{"compound": "Sr2YbSbO6", "space_group": "P2_1/c, monoclinic", "system": "U: 5, valence: 3", "method": "r2SCAN+U, with Yb³⁺ and U = 5 eV", "energy position of the topmost occupied 4f state from r²SCAN+U [eV]": -2.6, "bottom of the unoccupied 4f states (r2SCAN+U) [eV]": 3.4}